{"compound": "Ba2MgAg3Sb4", "space_group": "P-4m2", "method": "r2SCAN+rVV10", "C11 [GPa]": 86.6, "C12 [GPa]": 40.0, "C13 [GPa]": 39.3, "C33 [GPa]": 88.8, "C44 [GPa]": 31.4, "C66 [GPa]": 20.6}
{"compound": "Fe5Co3", "space_group": "Cmmm", "method": "DFT (r2SCAN)", "C44 [GPa]": 88.2, "C55 [GPa]": 151, "C66 [GPa]": 152}